{"compound": "4H-SiC (P63mc) with As on 2.78% of the C sites (1.3×10²¹ cm⁻³)", "system": "periodic array of neutral dopants, site beside 4 Si (hexagonal), at the undoped r2SCAN lattice, site symmetry 3m", "method": "r2SCAN", "remark": "not checked against measurements; another form is close in energy, and other methods may prefer it", "mean nearest-neighbor distance of As [Å]": 2.188, "shortest nearest-neighbor distance of As [Å]": 2.183, "longest nearest-neighbor distance of As [Å]": 2.202, "displacement of As from the lattice site [Å]": 0.00, "mean nearest-neighbor distance of the replaced atom in the undoped host [Å]": 1.886, "mean linear lattice strain if the cell were freed [%]": 0.704}
{"compound": "the gas-phase ion-pair formation e⁻ + PtCl2 → PtCl⁺ + Cl⁻ + e⁻", "method": "B2GP-PLYP-D3(BJ)//ωB97X-D3(BJ)", "remark": "not checked against measurements", "thermochemical threshold energy at 0 K [eV]": 9.52}
{"compound": "Ta(HBr)(NH) on N-terminated ε-TaN(10-11)", "method": "rev-vdW-DF2", "remark": "this method missed its lab check", "formation energy (against Ta(s), HBr(g), NH3(g) and H2(g)) [eV]": -1.18}
{"compound": "PH* dissociation to H* and P* on the Al/Ni-terminated NiAl(110) surface", "method": "rev-vdW-DF2", "remark": "this method missed its lab check", "activation barrier from the adsorbed reactant [eV]": 0.33}
{"compound": "monoclinic P21/c Hf₀.₅Zr₀.₅O₂ with 3.12% cation-site Mg doping and 1.56% of O sites vacant for charge compensation", "system": "Zr₁₆Hf₁₅MgO₆₃ SQS supercell, one configuration, matched to the polar phase's (001) plane at -3% biaxial strain, own lowest-energy orientation", "method": "LDA", "remark": "not checked against measurements", "mean static permittivity (at fixed strain)": 17.1, "static permittivity normal to the film (at fixed strain, with its long axis along the film's normal and its twofold axis in the film's plane)": 14.8, "mean optical permittivity": 5.12, "lowest principal static permittivity (at fixed strain)": 14.6, "middle principal static permittivity (at fixed strain)": 17.8, "highest principal static permittivity (at fixed strain)": 19.0}
{"compound": "fluorinated bixbyite Y₂O₃(111) surface with 3.1 bridging F/nm²", "system": "etch step HF(g) → F (on 3 Y) + H (on 1 O) (HF splitting its H-F bond, starting over Y and O), periodic slab with a lateral area of 1.94 nm²", "method": "r2SCAN+rVV10", "remark": "charges from the smooth valence density", "total Bader charge of the atoms that came from the gas (with the products adsorbed) [e]": -0.22}
{"compound": "amorphous HfO2 with 6.7 OH per nm²", "system": "MoF6 adsorbed, 1.19 nm² cell", "method": "transition-state theory on ωB97M-V//r2SCAN+rVV10", "remark": "not checked against measurements; includes a rearrangement of the surface; one patch of a glass that a learned potential made", "Arrhenius activation energy of molecular desorption (250 °C) [eV]": 2.52, "log10 of the rate constant of molecular desorption in s⁻¹ (150 °C)": -12.6, "log10 of the rate constant of molecular desorption in s⁻¹ (250 °C)": -6.8, "log10 of the rate constant of molecular desorption in s⁻¹ (350 °C)": -2.9, "log10 of the rate constant of molecular desorption in s⁻¹ (450 °C)": -0.2}
{"compound": "the reaction cyclo[CH2CH2CH2CH2CH2CH]* → cyclo[CH2CH2CH2CH2CHCH]* + H* on Al-terminated γ-TiAl(110)", "method": "RPBE//rev-vdW-DF2", "remark": "not checked against measurements", "reaction energy (each species adsorbed separately) [eV]": 0.03}
{"compound": "polar Pca2₁ phase of Hf₀.₅Zr₀.₅O₂ with 12.5 cat.% Ce", "system": "(111)-oriented film, ε = 0% (biaxial), one Hf₁₄Zr₁₄Ce₄O₆₄ special quasirandom structure, monodomain, x1 along the long cell axis, x3 along P referenced to fluorite", "method": "LDA", "remark": "not checked against measurements", "elastic constant C11 [GPa]": 384, "elastic constant C22 [GPa]": 395, "elastic constant C33 [GPa]": 386, "elastic constant C23 [GPa]": 145, "elastic constant C13 [GPa]": 138, "elastic constant C12 [GPa]": 163}
{"compound": "gas-phase reaction Ga(iPr-amd) + H2O → Ga(OH) + HiPr-amd", "system": "iPr-amd: N,N'-diisopropylacetamidinato", "method": "transition-state theory on ωB97M-V//PBE0-D3(BJ)", "remark": "not checked against measurements; the saddle lies below the separated products; the reactants first form a complex; the barrier from the reactants' complex may be much higher", "log10 of the rate per molecule in s⁻¹ under 100 Pa of the co-reactant (200 °C)": 2.8, "log10 of the rate per molecule in s⁻¹ under 100 Pa of the co-reactant (300 °C)": 2.6, "log10 of the rate per molecule in s⁻¹ under 100 Pa of the co-reactant (400 °C)": 2.4}
{"compound": "amorphous In-Ga-Zn oxide (In:Ga:Zn = 2:2:1)", "system": "O atom (bonded to 1 In, 1 Ga and 1 Zn; 1.74 Å from the defect) at interstitial H (charge -1; as a hydroxyl; nearest metals Zn at 2.5 Å, Ga at 2.5 Å, In at 2.8 Å, Zn at 2.8 Å and In at 3.0 Å)", "method": "r2SCAN", "remark": "such values missed their lab check; a learned potential made the glass; metals trap two of the electrons, and in HSE06 such forms are almost never as stable as charge +1", "quadrupole coupling C_Q of ¹⁷O [MHz]": -3.06, "field-gradient asymmetry η": 0.70}
{"compound": "a-Ga-Zn-O (cation ratio Ga:Zn = 5:1)", "system": "O atom (bonded to 2 Ga and 1 Zn; 3.20 Å from the defect) at interstitial H (charge +1; as a hydroxyl; nearest metals Ga at 2.3 Å, Ga at 2.4 Å, Zn at 2.4 Å, Ga at 2.7 Å and Ga at 2.8 Å)", "method": "r2SCAN", "remark": "such values missed their lab check; a learned potential made the glass", "quadrupole coupling C_Q of ¹⁷O [MHz]": 5.55, "field-gradient asymmetry η": 0.75}
{"compound": "gas-phase reaction MoOCl4 + SiH(OSiH3)3 → MoH(OSi(OSiH3)3)Cl4", "system": "second reactant: a molecular model of a hydride; surface modeled: silica", "method": "PW6B95-D3(BJ)//ωB97X-D3(BJ) (ωB97X-V for some structures)", "remark": "not checked against measurements; a species has a lower, rearranged form", "reaction enthalpy at 298 K [kJ/mol]": -47.9}
{"compound": "cubic diamond (carbon)", "system": "F at a substitutional site, charge -2, spin 1/2, about Cs symmetry, nucleus: C with 4 C at 1.52 to 1.55 Å, 2.31 Å from the atom with the most spin", "method": "HSE06", "principal ¹³C hyperfine value (smallest in size) [MHz]": 43.8, "principal ¹³C hyperfine value (middle in size) [MHz]": 44.1, "principal ¹³C hyperfine value (largest in size) [MHz]": 57.0, "core-polarization part of the isotropic ¹³C hyperfine coupling [MHz]": -3.55}
{"compound": "hexagonal Si₃N₄ (trisilicon tetranitride)", "space_group": "No. 176", "system": "structure type β-Si₃N₄, shear loading on (01-10) parallel to [2-1-10], other σij = 0", "method": "r2SCAN", "remark": "past the peak, where the crystal may have given way", "true shear stress (at 20.6% shear strain) [GPa]": 20.5}
{"compound": "adsorbed CH₂NH on silicon-terminated MoSi₂(10-11) (hexagonal polymorph)", "method": "r2SCAN+rVV10//rev-vdW-DF2", "remark": "the same calculation in rev-vdW-DF2 missed its lab check", "adsorption energy (negative if bound) [eV]": -2.38, "formation energy (against CH4(g), NH3(g) and H2(g)) [eV]": 0.31}
{"compound": "HfSiO4", "space_group": "I41/amd", "system": "F on O's site", "method": "DD-RSH-CAM", "remark": "this method missed its lab check", "highest stable charge [e]": 1, "lowest stable charge [e]": -1}
{"compound": "Ag at the Σ11 STGB (boundary plane (113), tilt axis [1-10]) in fcc Ir", "system": "sitting substitutionally on Ir positions, solute excess counted as 1.17 solute atoms per nm²", "method": "LAK + Landauer transport", "remark": "the same calculation in r2SCAN missed its lab check on pure metals' clean boundaries; may not be converged", "specific resistance added to the clean boundary's [fΩ m²]": 0.071, "specific resistance [fΩ m²]": 0.370, "mean electron reflection probability [%]": 42.5, "Landauer conductance per area [×10¹⁵ S/m²]": 1.151}
{"compound": "a-SiO₂ slab with 4.1 surface OH per nm²", "system": "MoCl5 adsorbed on a full inhibitor layer of butyltrihydroxysilane (bound by Si(nBu)(OH)3 + H* → SiC4H11O2* + H2O; 2.8 per nm²), lateral cell area: 1.45 nm²", "method": "optB88-vdW//r2SCAN+rVV10", "remark": "not checked against measurements; one patch of a glass that a learned potential made; the slab has a lower form", "molecular adsorption energy (negative if bound) [eV]": -1.23}
{"compound": "an extra La atom in hydrogenated amorphous carbon (a-C:H) with 36% H", "system": "charge +1, mean over cells' lowest sites", "method": "r2SCAN", "remark": "the glass is a bond-switching model", "Bader charge of La [e]": 1.82, "net spin moment [μB]": 0}
{"compound": "In(CH₃)₃ + HCl → In(CH₃)₂Cl + CH₄ (gas-phase protonolysis)", "method": "PW6B95-D3(BJ)//ωB97X-D3(BJ)", "reaction enthalpy at 298 K [kJ/mol]": -169.6}
{"compound": "cubic GaAs (gallium(III) arsenide)", "space_group": "No. 216", "system": "slip by 1/2[1-10] on (111), shuffle-set slip, εzz = +3% (z along the slip-plane normal), with the work term for the corresponding constant stress", "method": "LDA on r2SCAN geometries", "remark": "not checked against measurements", "unstable stacking fault energy (relaxed only along the normal) [mJ/m²]": 1179}
{"compound": "(2×1) Ge(100) with one hydrogen atom chemisorbed on each atom of the surface dimers", "system": "etch step (*Ge)2(*GeH)GeF + HF(g) + HF(g) → (*Ge)2GeF2 + *GeH2 + HF(g) (HF breaking the Ge-Ge dimer bond, with a second HF as the proton's relay), periodic slab with a lateral area of 1.28 nm²", "method": "HSE06-D3(BJ)//r2SCAN+rVV10", "remark": "not checked against measurements", "co-adsorption energy of both molecules before reaction (negative if bound) [eV]": -0.86, "reaction energy (from the separated reactants to the separated products) [eV]": -0.50, "reaction energy (from the separated reactants to the adsorbed products, before desorption) [eV]": -0.89, "desorption energy of the gaseous product [eV]": 0.39}
{"compound": "monoclinic ordered Hf₀.₅Zr₀.₅O₂", "space_group": "No. 7", "system": "Pt-on-Hf substitution, overall spin moment 1 μB when the defect charge is -1, 0 μB when it is -2, metastable arrangement when it is -2", "method": "HISS", "mass-weighted displacement ΔQ between the charge states (-1/-2) [amu^½ Å]": 4.07, "largest displacement of an atom between the charge states (-1/-2) [Å]": 0.64}